[r2SCAN+U] CrSrF5 in No. 14: m_e* = 2.50 m_0
[r2SCAN+rVV10] C24H24N2O2 in No. 2: m_e* = 6.40 m_0
[r²SCAN] BaCa6V4O17 in R-3m: m_e* = 38.00 m_0
[r2SCAN+U] RhFeCoO4 in No. 91: m_e* = 30.00 m_0